Calculated properties

Substitutional tungsten on the hafnium site in HfO2 (Pca2_1, No. 29) (total spin moment of 1 μB in the -3 charge state and 0 μB in the -4 charge state) was studied in DD-r²SCAN (remark: such values missed their lab check), where its lattice relaxation energy in charge state -3, starting from the relaxed structure of charge state -4 equals 1.26 eV, its Huang–Rhys factor for lattice relaxation after the charge-state change -4 → -3, evaluated in charge state -3 equals 58, its effective phonon energy ħΩ in charge state -3, along the -3/-4 configuration coordinate equals 18 meV, its lattice relaxation energy in charge state -4, starting from the relaxed structure of charge state -3 equals 0.99 eV, its Huang–Rhys factor for lattice relaxation after the charge-state change -3 → -4, evaluated in charge state -4 equals 48 and its effective phonon energy ħΩ in charge state -4, along the -3/-4 configuration coordinate equals 16 meV.
The magnesium–aluminum complex (Mg_C–Al_C) in C (Fd-3m, No. 227) (charge 0, spin 1/2, about Cs symmetry, nucleus: C with 3 C at 1.50 to 1.53 Å and 1 Al at 1.93 Å, with the most spin, mean of 2 alike) was studied in DD-PBE0 on HSE06 geometries, where its isotropic HFCC for ¹³C equals 61.7 MHz, its b(¹³C) (where A∥ = a + 2b) equals 27.2 MHz and its spin density integrated over the atom's Voronoi cell equals 0.229 electrons.
Within r²SCAN with half a core hole, an O atom (neighbours Ga at 1.79 Å (which has 4 O), In at 2.00 Å (4 O); 2.5 Å from the defect) at an O vacancy (charge +2; the missing O was bonded to 4 Ga; nearest metals Ga at 2.2 Å, Ga at 2.3 Å, Ga at 3.1 Å, Ga at 3.1 Å and Ga at 3.1 Å) in amorphous In-Ga-O with In:Ga = 1:5 (broadening of 1 eV, energy axis shifted so the ZnO peak matches experiment) (remark: such values missed their lab check; a learned potential made the glass; includes a lasting rearrangement of the glass) is found to have an oxygen K-edge XAS onset (0.25 Mb cross-section threshold) of 530.08 eV, a spectral centroid Ec of the oxygen K-edge absorption in the range 528 to 548 eV of 538.23 eV, an energy of the 1st of 5 peaks in the oxygen K-edge X-ray absorption spectrum of 531.3 eV, a position of the 2nd of 5 oxygen K-edge absorption peaks of 533.0 eV, an O K-edge absorption peak energy (3rd of 5 peaks) of 535.6 eV and an O K-edge XAS peak position (4th of 5 peaks) of 539.0 eV.
Within r²SCAN+rVV10, one Ne atom in amorphous phase of SnO2 (at rest in the lowest-energy site of one cell, centered 2.38 Å from the nearest atom of the pristine glass, shortest contact Ne–O 2.49 Å) (remark: a learned potential made the glass) is found to have a harmonic wavenumber ν̃ of the highest-frequency guest mode in a rigid glass matrix of 220 1/cm, a 2nd highest harmonic frequency of the guest (host atoms fixed) of 150 1/cm and a 3rd highest harmonic frequency of the guest (host atoms fixed) of 110 1/cm.
Within PBEsol + non-self-consistent spin-orbit coupling on rescaled r²SCAN geometries, a freestanding NW (wire axis ∥ [110], D = 0.64 nm) of Mo3Si (Pm-3n, No. 223) (wire stoichiometry Mo11Si4, 15 atoms in the 1D unit cell, temperature 300 K, axial current flow) (remark: not checked against measurements; functionals differ widely on its moments; its moments gain little, and may vanish with more k-points) is found to have a ballistic conductance G with a rigid -0.2 eV shift of the Fermi level of 1.17 G₀, a ballistic conductance G with a rigid -0.1 eV shift of the Fermi level of 1.21 G₀, a ballistic conductance G with a rigid +0.1 eV shift of the Fermi level of 1.74 G₀ and a ballistic conductance G with a rigid +0.2 eV shift of the Fermi level of 0.974 G₀.
the reaction HCl* → Cl* + H* on Si-terminated NiSi2(111) precovered with 5.2 Cl per nm² (surface cell area 1.15 nm²) was studied in rev-vdW-DF2 (remark: this method missed its lab check on clean surfaces' barriers), where its ETS − EIS, with the adsorbed reactant as initial state equals 0.40 eV, its reverse activation barrier from the separately adsorbed products equals 1.30 eV and its difference in gas-referenced transition-state energy between the covered and clean surfaces (covered − clean) equals 0.01 eV.
Within r²SCAN molecular dynamics, one impact of a neutral 50 eV Ar atom on mixed NH2/NH3-terminated AlN(0001), 3:1 NH2:NH3 over the top Al atoms (incident along the normal, on a line that passes 0.88 Å from H 0.5 Å above the top and 0.77 Å from H 0.3 Å above the top, slab at 0 K) (remark: not checked against measurements; one trajectory, not a mean) is found to have a kinetic energy of the scattered Ar of 4.00 eV, a percentage of initial kinetic energy retained by the reflected argon of 8.0 %, an exit angle of the scattered Ar from the surface normal of 9 deg and a change in flight direction of the Ar projectile on reflection of 171 deg.
the aqueous cleavage of the Ge-O bond of Ge(GeH3)3-OH (a cluster model of germanium) by F⁻ (3 additional explicit H₂O, etchant at 1 mol L⁻¹, associative reaction path) was studied in ωB97M-V/SMD//B3LYP-D4 (remark: this method missed its lab check; no saddle was found, so a constrained structure stands in for it), where its Eel(TS1, Ge-F formation) − Eel(separated reactants) equals 1.7 kJ mol⁻¹.
N on O's site next to N on O's site in HfSiO4 (I41/amd) (charge -1, spin 1/2, about C1 symmetry, nucleus: Hf with 2 N at 2.03 to 2.24 Å and 6 O at 2.15 to 2.36 Å, 2.24 Å from the atom with the most spin) was studied in PBEsol on HSE06 geometries (remark: this charge is never the stable one; the isotropic part lacks core polarization), where its ¹⁷⁷Hf Fermi contact hyperfine interaction equals -17.2 MHz and its dipolar ¹⁷⁷Hf hyperfine coupling constant T (A∥ = a_iso + 2T) equals -0.60 MHz.
Within HSE06 on r²SCAN+rVV10 geometries, wurtzite GaN with Ca on 16.7% of the cation sites and Si on 16.7% of the cation sites ((0001) film at +2% biaxial strain, one quasi-random Ga32Ca8Si8N48 cell, lowest unconstrained path found for polarization reversal in 48 formula units) is found to have a calculated electronic band gap (at the transition state) of 2.5 eV.
An O atom (bonded to 4 Zn at 1.93 to 2.07 Å) in amorphous Ga-Zn-O with Ga:Zn = 1:2 (pristine structure from quench run 4) was studied in r2SCAN meta-GGA (remark: such values missed their lab check; a learned potential made the glass), where its C_Q(¹⁷O) equals -1.63 MHz and its electric field gradient asymmetry parameter equals 0.51.
An ordered alloy with Te on 1 of 16 Cu sites in Cu (Fm-3m) (neutral Cu15Te cell of symmetry Im-3m, in tension along [110], other stresses relaxed) was studied in r2SCAN meta-GGA, where its true axial stress σt under 1% tensile strain equals 1.04 GPa, its true axial stress σt under 2.5% tensile strain equals 2.33 GPa, its true axial stress σt under 5% tensile strain equals 3.39 GPa, its true axial stress σt under 6.2% tensile strain equals 3.57 GPa, its true axial stress σt under 7.5% tensile strain equals 3.65 GPa and its true axial stress σt under 8.8% tensile strain equals 3.64 GPa.
Within CCSD(T)//ωB97X-D3(BJ), the gas-phase dissociative electron attachment e⁻ + LaEt3 → LaEt2⁻ (rearranged) + C2H5 (remark: not checked against measurements) is found to have a 0 K thermochemical threshold energy of 1.90 eV.
Ca/Ti co-substituted wurtzite AlN with cation-site fractions of 16.7% Ca and 16.7% Ti ((0001) thin film, -1% epitaxial strain, one Al32Ca8Ti8N48 SQS supercell, lowest unconstrained path found for ferroelectric switching of 48 f.u.) was studied in HSE06 on r²SCAN+rVV10 geometries, where its calculated electronic band gap (at the transition state) equals 2.7 eV.
the wet-etch reaction in which aqueous F⁻ breaks the Si-Si bond of silicon modeled as a Si(SiH3)F2-SiH3 cluster (2 additional explicit H₂O, etchant at 1 mol L⁻¹, associative reaction path) was studied in ωB97M-V/C-PCM//B3LYP-D4 (remark: this method missed its lab check), where its product-complex free energy at 25 °C, referenced to the free reactants equals -150.0 kJ mol⁻¹.
Within harmonic transition-state theory on r²SCAN+rVV10//rev-vdW-DF2, the NbF4–F bond-breaking step NbF5* → NbF4* + F* on Si-terminated NbSi2(10-12) with 6.5 CH3 nm⁻² preadsorbed (surface cell area 1.53 nm²) (remark: the same calculation in rev-vdW-DF2 missed its lab check on clean surfaces' barriers; the surface itself rearranges; an adsorbed state may be short-lived; the layer rearranges into a higher form than its reference, and a lower one may exist; may include a further rebuilding of the surface; only an estimate, as no saddle converged; may be too fast, as any rise to the separated fragments isn't counted) is found to have a 200 °C forward rate constant, log10(k/s⁻¹) of -0.3, a 300 °C forward rate constant, log10(k/s⁻¹) of 1.4 and a 400 °C forward rate constant, log10(k/s⁻¹) of 2.6.
pyridine adsorbed on TiN(111), with a full layer of F in the places of the next N (not dissociated, surface concentration 1.08E14 cm-2) was studied in r²SCAN+rVV10 (remark: an idealized termination), where its min. nonbonded d(N···Ti), N in adsorbate, Ti in surface equals 3.88 Å.
Within r²SCAN on HSE06 geometries, the magnesium–chlorine complex (Mg_Zr–Cl_O) in monoclinic ZrO2 (P2_1/c, No. 14) (charge 0, spin 1/2, on the O site with 3 Zr at a mean 2.09 Å, about C1 symmetry, nucleus: O with 3 Zr at 2.05 to 2.13 Å, 2.69 Å from the atom with the most spin) (remark: this charge is never the stable one) is found to have a ¹⁷O nuclear quadrupole coupling e²Qq/h of -0.89 MHz and a spin density integrated over the atom's Voronoi cell of 0.041 electrons.
The vacancy–beryllium complex (V_Ga–Be_Ga) in wurtzite GaN (P6_3mc, No. 186) (most stable configuration of each charge state) was studied in DD-r²SCAN (remark: the pair may not be bound; not checked against measurements), where its (2-/3-) thermodynamic transition level above the valence band edge equals 2.51 eV, its ∂(ε(-2/-3) − E_VBM)/∂P equals 6 meV/GPa and its pressure dependence of the (-2/-3) level depth below EC, d(EC − ET)/dP equals 31 meV/GPa.
Within DFT (PBEsol), diffusion of the Si vacancy along the coincidence interface of C54 TiSi2(001) with N-terminated wurtzite AlN(000-1) (surface cells 4:9, twist θ = 0.1°, ε(AlN) = 2.5% and 1.9%, a < b < c) (remark: the same calculation in r2SCAN missed its lab check; an idealized interface) is found to have an Em along [110] of 1.39 eV, an in-plane diffusion barrier ⊥ [110] of 1.39 eV, a lowest activation energy for migration along the boundary minus that in the bulk of 0.91 eV and a migration barrier in the easiest direction minus the bulk's, plus the segregation energy of -1.21 eV.
Within r²SCAN+rVV10, an unsupported 6-cation-layer Hf0.5Zr0.5O2 (101) slab cleaved from the tetragonal P42/nmc phase (indexed on a 3.6 × 3.6 × 5.2 Å cell, Hf and Zr in alternate planes, 1×2 cell, bare, doped with 2 La for Hf and 1 O vacancy per 90 Å² cell, dopants in the middle layers) (remark: not checked against measurements; the doped film is only metastable) is found to have an average effective coordination number (ECN) of lanthanum atoms of 7.95, an average bond length around lanthanum of 2.425 Å, a mean net atomic charge of La from Bader analysis of 2.16 e, a nearest-neighbor La–La distance of 7.22 Å, a closest La-to-O-vacancy distance of 4.13 Å and a mean Δ(bond vector) far from dopants of 0.13 Å.
the reaction AlH3(N(CH3)3)* → AlH3* + N(CH3)3* on Al-terminated Al3Ti(110) precovered with 3.6 N(CH3)2 per nm² (surface cell area 1.4 nm²) was studied in harmonic transition-state theory on r²SCAN+rVV10//rev-vdW-DF2 (remark: the same calculation in rev-vdW-DF2 missed its lab check on clean surfaces' barriers; an adsorbed state may be short-lived; it may split as it lands; getting through the layer probably has a higher barrier; no saddle, as the path falls straight to the products; may be too fast, as any rise to the separated fragments isn't counted), where its 200 °C forward rate constant, log10(k/s⁻¹) equals 13.0, its 300 °C forward rate constant, log10(k/s⁻¹) equals 12.9 and its 400 °C forward rate constant, log10(k/s⁻¹) equals 12.6.
Substitutional silver on the germanium site in zinc-blende Ge0.5Si0.5 (modeled as ordered, charge state q = -1, no phonon scattering by electrons or holes) was studied in r²SCAN + T-matrix and Boltzmann transport (remark: this method missed its lab check on dopants that give free carriers; rough, as it's largely extrapolated to long waves; rough, as its electronic state depends on the k-points; the real, disordered material conducts heat much less well; sensitive to a small gap between the defect's levels), where its phonon thermal conductivity at 300 K and a defect density of 1 × 10²¹ cm⁻³ equals 9.54 W/(m K).
Ruthenium at an interstitial site in ordered AlSb0.75As0.25 (P-43m, No. 215) (chemically ordered alloy, elemental reservoirs (Δμi = 0 for all species)) was studied in HSE06 hybrid DFT (remark: a lower state may be missing; a hybrid suits this metal reservoir poorly; not checked against measurements), where its E_form (EF at midgap) equals 1.36 eV, its thermodynamically stable charge state at EF = E_VBM + Eg/2 equals 0.00 e, its defect formation energy ΔHD,q (q = +2, EF = EV) equals 0.45 eV, its defect formation energy ΔHD,q (q = +1, EF = EV) equals 0.73 eV and its defect formation energy ΔHD,q (q = 0, EF = EV) equals 1.36 eV.